DFT results

Crystal & Symmetry & System & Functional & Remark & low-field Hall coefficient R$_{0}$ for H ∥ a at T = 295 K [×10⁻¹⁰ m³/C] & low-field ordinary Hall coefficient R$_{H}$ at 295 K for B ∥ c [×10⁻¹⁰ m³/C] & Directional mean of the ordinary Hall coefficient for ω$_{cτ}$ ≪ 1 at 295 K (R$_{H}$ < 0 for electrons) [×10⁻¹⁰ m³/C] \\
\hline
Nb5Ni4P4 & I4/m & r2SCAN structure & PBEsol + Boltzmann transport with a constant mean free path & the same calculation in r2SCAN missed its lab check; a component's sign depends on the scattering that is assumed & 1.17 & 1.74 & 1.36 \\